First-principles data

Compound; Symmetry; System; Theory; Remark; Formation energy [eV per atom]; experimental value
SnCo₃Cs₂F₁₂; R3̄m; -; PBE+U; -; -2.69; -
Sn₂SiGe₃; P3m1; -; GGA-PBE; -; 0.07; -
FeLa₂NaO₆; R3̄; -; r²SCAN; -; -2.71; -
PZT 50/50; Pmm2; Pm starting geometry; r²SCAN; doubtful: it includes the strain energy of another functional's geometry; -2.66; -
GaIn₂Sb₃; P3m1; -; SevenNet-l3i5 (machine-learned potential); -; -0.11; -
WMoS2Se2; -; sheet; GGA-PBEsol; doubtful: it includes the strain energy of another functional's geometry; -0.78; -
SnIn₂CuAu₄; Pmm2; -; GGA-PBEsol; -; -0.09; -
HgCdZnTe3; P3m1; -; SevenNet-0+D3(BJ) (machine-learned potential); -; -0.28; -
zirconium titanate; P4/mmm; -; r²SCAN; -; -3.32; ZrTiO4 (Pbcn): formation enthalpy -2024.1 kJ/mol (298 K)
NiCoFe; I4mm; -; SevenNet-l3i5 (machine-learned potential); -; -0.07; -
LaScAl2O6; R32; -; WC; -; -3.28; -
Bi2RuFeO6; C2/m; -; LAK; doubtful: it includes the strain energy of another functional's geometry; -1.24; -